DFT results

| crystal | system | method | remark | result |
|---|---|---|---|---|
| low-cristobalite SiO2 (101) facet terminated by single silanols at 4.9/nm² | surface O atom (bonded to H and Si, and to Al of the adsorbate; donating an H bond to O; 0.1 Å below the adsorbate-free surface's top heavy atom) beside the adsorbed product of the step O-AlMe(OiPr)* + NH3 → O-Al(NH2)(OiPr)* + CH4 (earlier: AlMe2(OiPr) monomer binds at O-H and loses Me as CH4), surface coverage 0.61 nm⁻² | HSE06 ΔSCF on r2SCAN+rVV10 geometries | its lab check passed, but had no case like this; the product may have lower forms | O 1s BE (vs. E_vac of the adsorbate-free surface, one-point calibration to experiment) 539.99 eV; ΔE_B(O 1s) relative to the substrate line 2.04 eV |
| monoclinic HfO2 (-111) surface after fluorination (18.3 × 10¹⁴ F atoms/cm²) | - | PBEsol ΔSCF on r2SCAN+rVV10 geometries | its lab check passed, but had no case like this; the surface is metastable, as it has a lower form | BE(O 1s) relative to E_vac for interior atoms ~5 Å beneath the surface (single-line experimental calibration) 537.83 eV |